Simulation summary

HSE06 hybrid DFT gives As1 P3 Sr6 (space group P21/c, no. 14) a computed minimum direct energy gap of 1.60 eV and a computed band-gap energy (incl. SOC) of 1.59 eV.